DFT results

DFT (r2SCAN) predicts that Li2YCo3O8 (space group R-3m) has an energy of formation of -1.9 eV per atom.
r2SCAN+rVV10 predicts that Ba2IrTaSe6 (space group R-3) has an energy of formation of -1.2 eV per atom.
r2SCAN+rVV10 gives Cs2PdI2Br4 (space group I4/mmm) an energy of formation of -1.1 eV per atom.
hybrid DFT (HSE06) gives CdZnGeS4 (space group I-4) an energy of formation of -0.7 eV per atom.
DFT (r2SCAN) gives Ba2LaReO6 (space group I4/m) an energy of formation of -2.8 eV per atom.
DFT (r2SCAN) gives V2F9 (space group P1) an energy of formation of -3.0 eV per atom.
r2SCAN+rVV10 predicts that CuHgI3 (space group C222_1) has an energy of formation of -0.3 eV per atom.
r2SCAN+rVV10 gives Dy3TiBi5 (space group Pnma) an energy of formation of -0.5 eV per atom.
DFT-PBE predicts that NaBe4As3 (space group P4/mmm) has an energy of formation of -0.2 eV per atom.
r2SCAN+U gives CsBaCo2O5 (space group Cm) an energy of formation of -1.6 eV per atom.
DFT (r2SCAN) predicts that Ca(BF4)Br (space group R3m) has an energy of formation of -3.2 eV per atom.
DFT (r2SCAN) gives SrBeGe (space group P-6m2) an energy of formation of -0.4 eV per atom.
DFT (r2SCAN) gives TlMnF3 (thallium manganese fluoride) (space group Pm-3m) an energy of formation of -2.5 eV per atom.
hybrid DFT (HSE06) predicts that AgAuO2 (space group P2_1/c) has an energy of formation of -0.1 eV per atom.
r2SCAN+rVV10 predicts that Rb2Ba4S5 (space group P2/m) has an energy of formation of -2.0 eV per atom.
DFT (r2SCAN) predicts that LiNi3B2 (space group Imma) has an energy of formation of -0.3 eV per atom.
r2SCAN+rVV10 gives TiCCl4F4 (space group P-1) an energy of formation of -1.9 eV per atom.
Experimentally, Mo2B (I4/mcm) has a formation enthalpy of -25.5 kcal/mol (298 K). DFT-PBE predicts that Mo2B (dimolybdenum boride) (space group I4/m) (spin-unpolarized) has an energy of formation of -0.3 eV per atom.
DFT (r2SCAN) gives ThCN (space group C2/m) an energy of formation of -1.1 eV per atom.
r2SCAN+rVV10 gives Tl5Be3F11 (space group P3m1) an energy of formation of -2.7 eV per atom.
r2SCAN+rVV10 gives NiTa2Se2S3 (space group C2/m) an energy of formation of -0.9 eV per atom.
r2SCAN+U+rVV10 gives Bi2VO5 (space group Cmc2_1) an energy of formation of -1.7 eV per atom.
Experimentally, SnBr2 (Pnma) has a formation enthalpy of -63.6 kcal/mol (single crystal, 298 K). DFT (r2SCAN) gives SnBr2 (space group Pnnm) an energy of formation of -0.8 eV per atom.
r2SCAN+rVV10 gives Al3SbSe4 (space group P2_1/m) an energy of formation of -0.8 eV per atom.
DFT (r2SCAN) predicts that K2Na2Zn3F10 (space group I4/mmm) has an energy of formation of -2.8 eV per atom.
DFT (r2SCAN) gives YSc3(BO3)4 (space group R32) an energy of formation of -3.3 eV per atom.
DFT (r2SCAN) predicts that Ba2Mn3As4 (space group Amm2) has an energy of formation of -1.0 eV per atom.
DFT (r2SCAN) gives FeTi2O5 (space group Cmcm) an energy of formation of -2.8 eV per atom.
DFT-PBEsol gives 1T-PtSe2 (space group P-3m1) an energy of formation of -0.4 eV per atom.
DFT-PBE gives full-Heusler Ru2NbSn an energy of formation of -0.2 eV per atom.
hybrid DFT (HSE06) predicts that ZnBe2N2 (space group R3m) has an energy of formation of -0.7 eV per atom.
DFT (r2SCAN) gives YFe2Si2 (space group I4/mmm) an energy of formation of -0.6 eV per atom.